Calculations on the recoil ejection of GeH from the surface of Si0.5Ge0.5(100)-2×1 passivated with one hydrogen atom per dimer atom (kick along the outward normal to the group GeH as a whole, which has 2 Ge-Ge and 1 Ge-Si bonds to the surface and whose Ge lies 1.45 Å below the highest atom, 1.22 nm² cell at 0 K, one trajectory after a recoil of 8.735 eV) with r2SCAN molecular dynamics yield a surface-normal KE of GeH at 118.23 fs of 1.23 eV, a surface-normal KE of GeH at 149.83 fs of 0.72 eV and a surface-normal KE of GeH at 194.9 fs of 0.35 eV.